DFT-PBEsol run on (101)-oriented alpha-cristobalite SiO2 with 4.9 Q3 Si-OH surface sites per nm², band of the bend of OH bonded to Hf (the higher in wavenumber of 2 such; one mode per cell) at the reacting site after the step O-Hf(NEtMe)(OH)2* + H2O → O-Hf(OH)3* + HNEtMe (earlier: Hf(NEtMe)4 binds at O-H and loses NEtMe as HNEtMe, then H2O replaces the grafted group's NEtMe with OH, releasing HNEtMe (twice)), 1.6 nm² supercell (remark: such values missed their lab check in r2SCAN+rVV10; the product may have lower forms; less sure, as it couples to atoms that were held) finished: harmonic frequency = 748 cm⁻¹